α-cristobalite SiO2(101) with 4.9 OCH3 per nm², etch step (*O)3Si(OCH3) + H2O(g) → (*O)3Si(OH) + CH3OH(g) (H2O replacing OCH3), 1.63 nm² cell
functional: r2SCAN+rVV10
Si-O distance at the transition state (a bond that the reaction forms): 1.87 Å
O-H distance at the transition state (a bond that the reaction forms): 1.10 Å
O-H distance at the transition state (a bond that the reaction breaks): 1.35 Å
Si-O distance at the transition state (a bond that the reaction breaks): 1.81 Å
lower bound on the transition state's imaginary frequency: 558 cm-1

Si2N2O (amorphous, surface groups per nm²: 1.7 NH2, 3.4 OH, 3.4 NH), etch step (*O)2Si(OH)2 + H2O(g) → (*O)Si(OH)3 + *OH (H2O breaking the Si-O back bond; once the site has reacted with 1 H2O), four-coordinate Si site, Si-O = 1.60/1.63/1.63/1.63 Å in the initial state, 1.60 Å bond dissociates, 1.18 nm² periodic cell
functional: r2SCAN+rVV10
remark: one patch of a glass that a learned potential made; one site of one small amorphous model; the surface is metastable, as it has a lower form
Si-O distance at the transition state (a bond that the reaction forms): 1.86 Å
O-H distance at the transition state (a bond that the reaction forms): 1.15 Å
O-H distance at the transition state (a bond that the reaction breaks): 1.25 Å
Si-O distance at the transition state (a bond that the reaction breaks): 1.88 Å
lower bound on the transition state's imaginary frequency: 668 cm-1